Compound & Case & Method & Remark & lg(k/s⁻¹) at 200 °C & lg(k/s⁻¹) at 300 °C & lg(k/s⁻¹) at 400 °C \\
\hline
N out-diffusion at the Mo(110) surface & least strongly bound atom of the N adlayer (5.3 nm⁻², 3 per cell), from its lowest-energy site within 2.15 Å below the surface to its lowest-energy adsorption site, other adatoms remaining on the surface & RPBE + harmonic transition-state theory on rescaled rev-vdW-DF2 geometries and vibrations & not checked against measurements & 5.0 & 6.4 & 7.4 \\
N out-diffusion at the Ir(111) surface & areal density 1.7 N atoms/nm², from the strongest binding site no more than 2.15 Å below the surface to the strongest one on it & rev-vdW-DF2 + harmonic transition-state theory & - & 11.9 & 12.1 & 12.2 \\